| Formula | Symmetry | Case | Functional | Remark | Result |
|---|---|---|---|---|---|
| wurtzite GaN | - | phosphorus–gallium defect pair (P_N–Ga_i), charge +3, atom: P with 5 Ga at 2.24 to 2.42 Å, part of the defect | PBEsol ΔSCF on r2SCAN geometries | such values missed their lab check, which had only other elements | P 2p binding energy minus that of phosphorus substituting for gallium in charge state +2 -3.98 eV |
| α-quartz SiO2 | P3221 | N on O's site next to P on Si's site, charge 0, atom: P with 1 N at 1.52 Å and 3 O at 1.57 to 1.58 Å, part of the defect | PBEsol ΔSCF on r2SCAN geometries | such values missed their lab check, which had only other elements | P 2p binding energy minus that of phosphorus substituting for silicon in charge state +1 -2.61 eV |
| beta-Si3N4 | - | phosphorus–hydrogen defect pair (P_Si–H_i), charge -2, atom: P with 2 N at 1.79 to 1.81 Å and 1 Si at 2.23 Å, part of the defect | HSE06 ΔSCF on r2SCAN geometries | such values missed their lab check, which had only other elements | P 2p binding energy minus that of phosphorus substituting for silicon in charge state +1 -6.55 eV |
| 4H-SiC | - | nitrogen–phosphorus defect pair (N_C–P_C), 4H polytype, charge 0, on the C site with 4 Si at 1.89 Å and the C site with 4 Si at 1.88 to 1.90 Å, atom: P with 4 Si at 2.15 to 2.29 Å, part of the defect | PBEsol ΔSCF on r2SCAN geometries | such values missed their lab check, which had only other elements | P 2p binding energy minus that of phosphorus substituting for silicon in charge state +1 -3.49 eV |
| zinc blende InP | F-43m, No. 216 | hydrogen in an interstitial position, charge +1, atom: P with 1 H at 1.42 Å and 3 In at 2.58 Å, 1.4 Å from the defect | r2SCAN ΔSCF | such values missed their lab check, which had only other elements; one k-point can split like atoms by about 0.3 eV | binding-energy shift of the P 2p photoemission peak from its position in the defect-free material 1.01 eV; initial-state component of the phosphorus 2p XPS chemical shift, referenced to the defect-free host 0.76 eV; final-state contribution to the P 2p core-level shift relative to the perfect crystal 0.25 eV |